DFT results

Q: What does DFT-PBEsol give for a (001)-oriented surface of rutile manganese(II) fluoride (t_film = 5.0 Å) (remark: not the ground state)?
A: The electron affinity χ is 2.94 eV.

Q: What does DFT-PBE give for ordered Si1.5Ge0.5C [I-4m2]?
A: The a-axis lattice constant is 3.282 angstrom, the unit-cell parameter c is 14.91 angstrom, the crystallographic density Dx is 3.741 g cm⁻³, the mean distance to the closest neighbouring atom is 2.002 angstrom and the closest atom–atom distance is 1.934 angstrom.

Q: What does PET-OMat-S (machine-learned potential) give for ordered Sc0.5In0.5N [Pmmn]?
A: The bulk modulus B0 is 177 GPa.

Task: estimate the DFT-r2SCAN result for CuSnO2 [P4mm].
Answer: mean density of states in a window of roughly ±0.2 eV centred on EF 0.297 states/eV per atom and mean Fermi speed 4.352 10⁵ m/s